## amorphous indium gallium zinc oxide with an atomic ratio of In:Ga:Zn = 4:1:1, O atom (neighbours Ga at 1.95 Å (which has 5 O), In at 2.15 Å (6 O), In at 2.19 Å (5 O), In at 2.31 Å (6 O)), melt-quench model no. 2, without defects, 1 eV smearing, energy calibration from the experimental ZnO peak position
r²SCAN with half a core hole results
remark: not checked against measurements; a learned potential made the glass
O K-edge absorption cross section at the 1st of 2 peaks: 0.97 Mb
O K-edge absorption cross section at the 2nd of 2 peaks: 1.22 Mb